DFT results

Within TPSS, tetragonal KCuCdS2 (No. 119) is found to have a theoretical band gap of 1.1 eV. HfZrCN (P-6m2) (4 + 4 superlattice) was studied in DFT-PBE, where its volume equals 12 Å³ per atom. Within SevenNet-l3i5 (machine-learned potential), trigonal Co2Zn2O2TeSe (No. 156) (m/n superlattice, m = 1, n = 1) is found to have a bulk modulus of 77 GPa. Within DFT-PBEsol, orthorhombic In3AlP2Sb2 (No. 25) is found to have a theoretical band gap of 0.0 eV. Within DFT-PBEsol, rhombohedral In3GaP4 (No. 160) is found to have a volume of 24 Å³ per atom. monoclinic Ni3Sn2Sb2 (No. 8) was studied in PET-OMat-S (machine-learned potential), where its volume equals 18 Å³ per atom. monoclinic LiCuClBr (No. 6) (m/n superlattice, m = 1, n = 1) was studied in rSCAN (remark: doubtful), where its hole mass (harmonic mean over directions) equals 1.257 m_e. Within SevenNet-l3i5 (machine-learned potential), tetragonal TaNbO4F2 (No. 123) (m/n superlattice, m = 1, n = 1) is found to have a bulk modulus of 171 GPa.